amorphous Ni48Al12N40, melt-quenched, begun with parallel moments, atoms at rest, two spin channels in parallel / r2SCAN + Kubo-Greenwood on PBEsol geometries (remark: the same calculation in PBEsol missed its lab check on glasses; spin mixing could raise it; the true value may be far higher, owing to localization; some light atoms bonded to each other; partly a metal with trapped N2 molecules; its elements have begun to separate, so it may depend on the cell's size; not fully relaxed; this functional tends to overestimate metals' moments; a learned potential made the glass) / residual resistivity 359 μΩ cm
TiSi2 (Fddd), randomly placed W atoms on Ti sites, 6.2 per 100 lattice sites, or 19% of the Ti sites, atoms at rest, averaged over directions / r2SCAN + Kubo-Greenwood on PBEsol geometries (remark: the extrapolation to zero broadening is over 20% unsure) / residual resistivity 36.6 μΩ cm / residual resistivity per defect concentration 5.9 μΩ cm per % of sites
Ru (P63/mmc), randomly placed Br atoms on Ru sites, 6.2 per 100 lattice sites, atoms at rest, averaged over directions / PBEsol + Kubo-Greenwood / residual resistivity 53.8 μΩ cm / residual resistivity per defect concentration 8.6 μΩ cm per % of sites
Ir (Fm-3m, cubic), randomly distributed Re_Ir substitutional defects, 2.9 defects per 100 lattice sites, static lattice, directionally averaged / PBEsol + Kubo-Greenwood (remark: spin-orbit coupling, which is left out, would probably raise it) / residual resistivity 3.7 μΩ cm / residual resistivity per defect concentration 1.3 μΩ cm per % of sites